Computed values

1. potassium cadmium tin sulfide (K₂CdSnS₄) [I-4], (1 0 0) surface, film thickness 10.9 Å: HSE06 electron affinity χ 3.49 eV